CsRbK2OI2 [I4mm] / PET-MAD-S 1.6 (machine-learned potential) / elastic constant C44 5.00 GPa / Poisson's ratio (Hill average) 0.242
CdHgSSe [P3m1] / PET-OMat-S (machine-learned potential) / elastic constant C44 13.62 GPa / Poisson's ratio (Hill average) 0.349 / longitudinal speed of sound in a polycrystal 3.277 km/s / transverse speed of sound in a polycrystal 1.577 km/s / elastic Debye temperature 172.9 K
TaCo3Zn2 [P4/mmm] / PET-OMat-S (machine-learned potential) / elastic constant C44 84.90 GPa / Poisson's ratio (Hill average) 0.336 / longitudinal speed of sound in a polycrystal 4.829 km/s / transverse speed of sound in a polycrystal 2.403 km/s / elastic Debye temperature 343.5 K
Na2MgGeTe4 [I-42m] / PET-OMAD-S (machine-learned potential) / elastic constant C44 7.78 GPa / Poisson's ratio (Hill average) 0.330